Computed values

Sc-Ir-Co-Sn compound ScIrCoSn (F-43m), (110) face, 4.4 Å thin film | r²SCAN | magnetic moment: 0.24 μB/atom
Pd-Ni-Cu compound PdNiCu (I4mm), (110) face, 9.4 Å thin film | PBEsol | magnetic moment: 0.26 μB/atom
Mn2ZrGe2 (I4/mmm), (100) surface, 7.5 Å film | LDA | magnetic moment: 1.31 μB/atom
GeO4V (I41md), (110) face, 6.6 Å thin film | r²SCAN | magnetic moment: 0.17 μB/atom
Br2Cl4MnTl2 (I4/mmm) | r²SCAN | magnetic moment: 0.33 μB/atom
Mn3FeB4 (Pm) | r²SCAN+SOC | magnetic moment: 1.03 μB/atom
Fe-Pd-Au compound FePd6Au5 (Cmmm), (010) face, 6.0 Å thin film | PBEsol | magnetic moment: 0.41 μB/atom
Fe5As4 (iron arsenide) (Imm2) | PBEsol | magnetic moment: 0.65 μB/atom
Ce-Pt-Bi compound CePtBi (F-43m), (110) face, 9.6 Å thin film | PBEsol | magnetic moment: 0.28 μB/atom
BaCuCrTe3 (barium copper chromium telluride) (P21/m), (010) face, 8.4 Å thin film | optB88-vdW | magnetic moment: 0.50 μB/atom
NaCl-type AsU, (001) face, 14.2 Å thin film | rVV10 (remark: doubtful) | magnetic moment: 1.21 μB/atom
Mn-Au-Zn compound MnAuZn2 (I-4m2), (100) face, 6.0 Å thin film | r²SCAN | magnetic moment: 1.10 μB/atom
KPrTe2 (potassium praseodymium telluride) (R-3m), (11-20) face, 4.6 Å thin film | HSEsol | magnetic moment: 0.50 μB/atom
NbFe2In (Fm-3m), (110) surface, 6.4 Å film | HISS | magnetic moment: 1.24 μB/atom
L12 FePd3 (Pm-3m), (311) face, 6.9 Å thin film | HSE06 (remark: doubtful: the cells may be in different spin or electronic states, so their differences needn't come from the stated change) | magnetic moment: 1.11 μB/atom
Ir-Rh-Co compound IrRh2Co4 (C2/m) | HSE12s | magnetic moment: 1.53 μB/atom
Ca2MnN3 (calcium manganese nitride) (P-1), (001) face, 11.5 Å thin film | HSE06 | magnetic moment: 0.17 μB/atom
Ir-Co compound IrCo4 (I4/mmm), (001) face, 8.5 Å thin film | LDA | magnetic moment: 1.23 μB/atom
CaIrO4 (calcium iridium oxide) (C2/c) | PBEsol | magnetic moment: 0.17 μB/atom
Mn-Co-Pt-Al compound MnCoPtAl (F-43m) | GAM | magnetic moment: 1.27 μB/atom
MnP2Rb2S6 (P21/c), (010) face, 6.1 Å thin film | r²SCAN | magnetic moment: 0.45 μB/atom
Co-Ni compound CoNi4 (I4/m), (001) face, 5.2 Å thin film | r²SCAN+rVV10 | magnetic moment: 1.01 μB/atom
Mn-Co compound MnCo4 (I4/m), (101) face, 8.7 Å thin film | HSE06 | magnetic moment: 2.32 μB/atom
NdScGe (neodymium scandium germanide) (I4/mmm), (001) face, 7.9 Å thin film | PBEsol+SOC | magnetic moment: 1.26 μB/atom
Fe-Co-Ni compound Fe3Co2Ni7 (C2), (001) face, 6.0 Å thin film | r²SCAN | magnetic moment: 1.47 μB/atom
MgSnFeF6 (magnesium tin iron fluoride) (C2) | r²SCAN+rVV10 | magnetic moment: 0.44 μB/atom
CrZrTaC3 (chromium zirconium tantalum carbide) (Imm2), (010) face, 6.7 Å thin film | WC | magnetic moment: 0.31 μB/atom
RuPtCoAl3 (P4mm) | LAK | magnetic moment: 0.09 μB/atom
AuCu3-type Pb3U | HSE06 (remark: not the ground state) | magnetic moment: 0.69 μB/atom
Fe-Ni compound Fe3Ni (R-3m) | HISS | magnetic moment: 2.41 μB/atom
Mn2Ni4Zn3 (C2/m), (001) surface, 7.4 Å film | AM05 | magnetic moment: 0.80 μB/atom
Pt-Ni-Ga compound Pt4Ni3Ga (I4/mmm), (100) face, 7.7 Å thin film | r²SCAN | magnetic moment: 0.48 μB/atom